When CdSb2S3Br2 [C2/m] is calculated with r2SCAN+rVV10, the Vzz(Cd) is -4.01 ×10²¹ V/m² and the quadrupole asymmetry parameter for cadmium is 0.02.
When tetragonal SmAsO4 [I41/amd] is calculated with DFT-r2SCAN, the Vzz(As) is -3.60 ×10²¹ V/m², the quadrupole asymmetry parameter for arsenic is 0.00, the size of the As NMR quadrupolar coupling CQ is 27.1 MHz, the max. NQR freq. (As) is 13.5 MHz, the Vzz(O) is 12.7 ×10²¹ V/m² and the quadrupole asymmetry parameter for oxygen is 0.07.
We ran DFT-r2SCAN on monoclinic DyWO4Cl [C2/m] and found that its Vzz(W) is 18.5 ×10²¹ V/m², its quadrupole asymmetry parameter for tungsten is 0.20, its Vzz(Cl) is 3.84 ×10²¹ V/m², its quadrupole asymmetry parameter for chlorine is 0.43, its size of the Cl NMR quadrupolar coupling CQ is 7.58 MHz and its max. NQR freq. (Cl) is 3.90 MHz.
When monoclinic Sc3Ag4Al2 [C2/m] is calculated with DFT-r2SCAN, the Vzz(Al) is 3.77 ×10²¹ V/m², the quadrupole asymmetry parameter for aluminum is 0.15, the size of the Al NMR quadrupolar coupling CQ is 13.4 MHz and the max. NQR freq. (Al) is 3.99 MHz.